First-principles data

compound, space group, system, theory, bulk modulus K [GPa]
cubic In3La, No. 221, -, PBE, 50
tetragonal MoZrN2, No. 123, at the lattice parameters of HfZrN2, PET-OMat-S (machine-learned potential), 187
orthorhombic Hf2SnGeO8, No. 65, -, MACE-MPA-0 (machine-learned potential), 188
cubic LiCo2Sn, No. 225, at the lattice parameters of LiPd2Sn, MACE-MPA-0 (machine-learned potential), 42
rhombohedral ZnGeN2, No. 166, -, PBEsol, 215
orthorhombic TaW, No. 74, -, EAM (force field), 241
trigonal TiSi2C3, No. 156, -, PBEsol, 198
cubic GeSnO3, No. 221, -, PBEsol, 171